First-principles data

cubic Sc2O3 (space group Ia-3), N on O's site, charge +2, C1 symmetry / HSE06 at r²SCAN's lattice / bond length N-O (at the defect) 1.362 Å
anatase TiO2 (space group I41/amd, tetragonal), complex formed by a Mg-on-Ti substitution and a N-on-O substitution, charge state 0, C1 symmetry / r2SCAN / bond length N-O (at the defect) 1.372 Å / net spin moment 1 μB
orthorhombic Hf1 O2 (space group Pca21, orthorhombic), complex formed by a N-on-O substitution and a Ta-on-Hf substitution, charge state +2, 3-fold coordinated O site, C1 symmetry / r2SCAN / bond length N-O (at the defect) 1.550 Å / net spin moment 0 μB
Hf1 O4 Zr1 (space group Pc, monoclinic), complex formed by a Mg-on-Hf substitution and a N-on-O substitution, orthorhombic (polar), (001) planes occupied alternately by Hf and Zr, defect charge -1, O site with CN = 3, C1 local symmetry / RPBE at r²SCAN's lattice / bond length N-O (at the defect) 1.526 Å
bixbyite In2O3 (space group Ia-3, cubic), complex formed by a Mg-on-In substitution and a N-on-O substitution, charge state +2, C1 symmetry / RPBE at r²SCAN's lattice / bond length N-O (at the defect) 1.272 Å / mean distance from Mg to 3 O neighbours (for the defect's Mg) 2.012 Å